Simulation summary

- amorphous SiO2 with 4.1 OH per nm², C atom (in a molecule with no bond to the surface; bonded to 3 H and C) of intact adsorbed butanal, coverage 0.69 per nm²: r2SCAN on r2SCAN+rVV10 geometries (remark: one small patch, and a learned potential made the glass; the surface is metastable, as it has a lower form; at best metastable, as a reacted form is lower) Bader charge of C (ground state) -0.01 e, Bader charge of C (with the core hole, counting its charge) -1.11 e, adsorbate's gain of Bader electrons with the core hole (which overstates the charge transfer) 0.06
- Ru(0001), with a quarter layer of O in hcp hollows (2×2), C atom (in C2H6N; bonded to 3 H and N; one of 2 alike) of reacted Sn(NMe2)4 (split into C6H18N3Sn (on Ru) and C2H6N (on Ru)), coverage 0.99 per nm²: r2SCAN on r2SCAN+rVV10 geometries (remark: other products may be lower) Bader charge of C (ground state) 0.33 e, Bader charge of C (with the core hole, counting its charge) -0.78 e, adsorbate's gain of Bader electrons with the core hole (which overstates the charge transfer) 0.66, range of the initial-state C 1s shifts over the like atoms (highest less lowest) 0.05 eV